Simulation summary

Calculations on a 4-atom In cluster on bare TiN(100) (lowest form found, unreacted with the surface) with r²SCAN+rVV10 (remark: this method missed its lab check) yield an energy released per atom when isolated adatoms aggregate into the cluster (positive if exothermic) of 0.63 eV, a detachment energy of one atom to an isolated adatom of 1.06 eV, a binding energy per atom relative to free atoms (positive = bound) of 2.55 eV and an E_frag (2 + 2 atoms, fragments adsorbed) of 0.85 eV.